DFT results

We ran r2SCAN on tetragonal Al2InGd in P4/mmm and found that its computed bandgap is 0.00 eV.